First-principles data

## Cs2K2BeSb2 in R-3m
PET-MAD-S 1.6 (machine-learned potential) results
c$_{44}$: 2.24 GPa
polycrystalline Poisson's ratio ν (Hill average): 0.369
v$_{L}$ (polycrystal): 2.280 km s⁻¹
polycrystalline transverse sound velocity: 1.038 km s⁻¹
Θ$_{D}$ (elastic): 97.31 K

## tetragonal ZrMn$_{2}$As$_{2}$ (zirconium manganese arsenide) in I4/mmm
MACE-MPA-0 (machine-learned potential) results
remark: doubtful: it relaxed to a cell whose proportions differ from the given one's by over 8%
c$_{44}$: 49.31 GPa
polycrystalline Poisson's ratio ν (Hill average): 0.361

## tetragonal CaSeO$_{4}$ in I4$_{1}$/a
PET-OMAD-S (machine-learned potential) results
c$_{44}$: 39.07 GPa
highest Γ-point phonon frequency of the simulation cell: 838.4 1/cm
polycrystalline Poisson's ratio ν (Hill average): 0.281
v$_{L}$ (polycrystal): 5.820 km s⁻¹
polycrystalline transverse sound velocity: 3.213 km s⁻¹
Θ$_{D}$ (elastic): 462.0 K

## tetragonal Na$_{2}$RbFrOBr$_{2}$ in I4mm
PBEsol results
c$_{44}$: 2.26 GPa
highest Γ-point phonon frequency of the simulation cell: 300.5 1/cm
polycrystalline Poisson's ratio ν (Hill average): 0.294

## tetragonal Y$_{4}$In$_{2}$O (yttrium indium oxide) in I4/mmm
MACE-MPA-0 (machine-learned potential) results
c$_{44}$: 19.08 GPa
polycrystalline Poisson's ratio ν (Hill average): 0.284
v$_{L}$ (polycrystal): 4.160 km s⁻¹
polycrystalline transverse sound velocity: 2.286 km s⁻¹
Θ$_{D}$ (elastic): 258.7 K

## Zn5SSe3Te in R3m
SevenNet-l3i5 (machine-learned potential) results
c$_{44}$: 16.30 GPa
polycrystalline Poisson's ratio ν (Hill average): 0.348
v$_{L}$ (polycrystal): 4.031 km s⁻¹
polycrystalline transverse sound velocity: 1.947 km s⁻¹
Θ$_{D}$ (elastic): 225.6 K

## trigonal KTlS (potassium thallium sulfide) in P3m1
PET-OMat-S (machine-learned potential) results
c$_{44}$: 5.33 GPa
polycrystalline Poisson's ratio ν (Hill average): 0.279
v$_{L}$ (polycrystal): 2.107 km s⁻¹
polycrystalline transverse sound velocity: 1.167 km s⁻¹
Θ$_{D}$ (elastic): 119.5 K

## trigonal Rb$_{2}$NaRhH$_{6}$ (rubidium sodium rhodium hydride) in P$\bar{3}$m1
HSE06 results
c$_{44}$: 4.11 GPa
highest Γ-point phonon frequency of the simulation cell: 1845 1/cm
polycrystalline Poisson's ratio ν (Hill average): 0.233
v$_{L}$ (polycrystal): 2.974 km s⁻¹
polycrystalline transverse sound velocity: 1.755 km s⁻¹
Θ$_{D}$ (elastic): 220.4 K